Calculated properties

| Formula | Symmetry | Functional | Remark | E<sub>form</sub> [eV atom⁻¹] |
|---|---|---|---|---|
| LaAlWO<sub>6</sub> | No. 149 | DFT-LDA | doubtful: it includes the strain energy of another functional's geometry | -3.19 |